Calculated properties

We ran rVV10 on a v_Hf^{0} center in HfZrSe3Te in No. 164 (36 atoms/cell) and found that its DOS within ~0.4 eV of E_F is 0.408 states/eV per atom. We ran GGA-PBEsol on a v_O^{0} center (site 3 of 4) in SiP2O7 in No. 14 (pure-element reservoirs, 40-atom supercell) and found that its defect formation energy is 4.48 eV. We ran r2SCAN+D3(BJ) on a Pt_Bi center (site 2 of 3) in tsumoite (BiTe) (1/18 substitution) and found that its cell parameter a is 4.390 Å, its c is 24.41 Å, its average distance from the dopant site to its 6 nearest neighbors is 2.790 Å and its ΔV_atom/V_atom is -2.130 %. We ran r2SCAN+rVV10 on the (100) facet of La-Co-Ga compound LaCo2Ga5 in No. 71 (4.0 Å thin film) and found that its surface energy σ is 1.54 J/m2. When the magnesium lead tin telluride MgPbSn2Te4 in No. 10 is calculated with PBE0, the theoretical widest band gap in the vicinity of the Fermi level is 0.864 eV and the theoretical ε(lowest unoccupied) − ε(highest occupied) is 0.864 eV. When a Ge_Se center in 1T-TiSe2 (1/18 substitution) is calculated with HSE, the DOS within ~0.4 eV of E_F is 0.230 states/eV per atom. When a neutral Zn-on-Cu antisite in CaCu2Zn3 in P6/mmm (36-atom cell) is calculated with TASK, the DOS within ~0.4 eV of E_F is 0.391 states/eV per atom. When the (010) facet of Nb-Mo compound NbMo5 in No. 12 (8.9 Å thin film) is calculated with WC, the work function Φ is 4.22 eV. When Rb2SeBr4 in No. 139 is calculated with HSE, the theoretical widest band gap in the vicinity of the Fermi level is 2.983 eV and the theoretical ε(lowest unoccupied) − ε(highest occupied) is 2.983 eV. We ran SevenNet-0 (machine-learned potential) on Zr substituting for Ir in IrGe4 in P3121 (1 in 6) and found that its ΔE_sub is 0.42 eV. When the (010) facet of lanthanum copper selenide La6CuSe5 in No. 12 (6.4 Å thin film) is calculated with r²SCAN, the DOS within ~0.2 eV of E_F is 0.781 states/eV per atom. When a nanosheet of SnTeS4 in No. 10 (4 ML) is calculated with HSE12s, the ionization energy is 6.29 eV. We ran PET-OMat-S (machine-learned potential) on Cs2KRbCa4Bi4 in I4mm and found that its S-wave velocity of the polycrystalline material is 1.337 km s⁻¹ and its Debye temperature (elastic) is 125.0 K. When a neutral Sn vacancy in In5Sn in R32 (24-atom cell, Sn-rich) is calculated with HSE (remark: doubtful: it includes the strain energy of another functional's geometry), the defect formation energy is 0.05 eV. When the hafnium molybdenum oxide HfMoO5 in No. 15 is calculated with GGA-PBEsol (remark: doubtful: it relaxed to a cell whose proportions differ from the given one's by over 8%), the electron effective mass m* is 1.03 m0. We ran r²SCAN on the (11-20) surface of LiSrP in P-6m2 (10.6 Å film) and found that its mean nearest-neighbour distance is 2.607 Å, its film thickness (nucleus to nucleus) is 8.544 Å and its minimum distance between any two atoms is 2.318 Å. We ran sX-LDA on the (010) surface of InGa2P2Sb in Cm (8.2 Å film) and found that its electron affinity is 4.08 eV. We ran GGA-PBEsol on the (010) facet of Ta2Ni2GeSi in No. 26 (14.1 Å thin film) and found that its surface energy σ is 2.68 J/m2. We ran GGA-PBEsol on Ba4PBiO in No. 107 and found that its theoretical lowest direct band-gap energy E_dir is 0.468 eV. When a Zn_Au^{0} center (site 2 of 6) in Sr-Au-Zn compound SrAu10Zn2 in No. 2 (26 atoms/cell) is calculated with r²SCAN, the DOS within ~0.4 eV of E_F is 0.267 states/eV per atom. When the (010) facet of CuAl2Se3I in No. 8 (7.8 Å thin film) is calculated with r2SCAN+D3(BJ)-ATM, the surface energy σ is 0.58 J/m2. We ran HSE on an I_Ge^{0} center in CsGeBrI2 in No. 1 (30 atoms/cell) and found that its theoretical widest band gap in the vicinity of the Fermi level is 0.219 eV and its theoretical ε(lowest unoccupied) − ε(highest occupied) is 0.000 eV. When a N_i^{0} center in tantalum niobium nitride TaNbN2 in No. 164 (36 atoms/cell) is calculated with MS-PBEl, the DOS within ~0.4 eV of E_F is 0.323 states/eV per atom. We ran optPBE-vdW on the Sc-Zr-Co compound Sc2ZrCo3 in No. 123 and found that its cell volume per atom is 15.7 Å³ per atom.